Computed values

formula, space group, system, functional, result
orthorhombic Ag1 Ga1 Hg2 S4, Pmn2₁, -, r2SCAN meta-GGA, mass per unit volume 6.18 g cm⁻³; energy relative to competing phases 17 meV atom⁻¹; E_coh 2.73 eV per atom
triclinic O24 Pb3 Sn1 Ti4 W4, P1, -, r2SCAN meta-GGA, enthalpy of formation -2.46 eV per atom
rhombohedral Bi2 O4 Pb1, R3̄m, -, "r2SCAN with the gap of HSE06, with independent particles", film k at 193 nm 1.29; n_film(193 nm) 1.99
rhombohedral Ba3 Bi2 In2 K1 O12, R3̄m, -, "a learned potential, on a structure that the potential relaxed and DFT didn't", "MLIP-relaxed volume (no DFT relaxation) 14.67 Å^3/atom; MLIP formation energy (MLIP-relaxed structure, no DFT relaxation) -1.896 eV per atom; MLIP energy above competing phases (MLIP-relaxed structure, no DFT relaxation) 95 meV atom⁻¹"
monoclinic Al9 Co2, P2₁/c, -, r2SCAN meta-GGA, "Drude plasma frequency calculated with r2SCAN 3.17 eV; electrical resistivity of a square nanowire 8 nm wide at 300 K (r2SCAN) 41.7 μΩ-cm; phonon-limited resistivity at 77 K from the Ziman formula (r2SCAN) 2.55 μΩ-cm; r2SCAN Drude scattering time τ at 300 K 17.5 fs; temperature coefficient of resistivity (TCR) due to electron-phonon scattering at 300 K, calculated with r2SCAN 0.403 % per K; resistivity ratio of the least conductive to the most conductive direction at the r2SCAN level 2.73"
rhombohedral Bi3 La1 S9 Se3 Sn3, R3c, -, r2SCAN meta-GGA, enthalpy of formation -0.68 eV per atom
tetragonal Cd1 Pb1 Te2, I4̄2d, (103) face, r2SCAN meta-GGA, surface energy γ 0.24 J m-2
Zn10GeSi8As16Te4, I-4, -, r2SCANh, cell volume per atom 22.8 Å^3/atom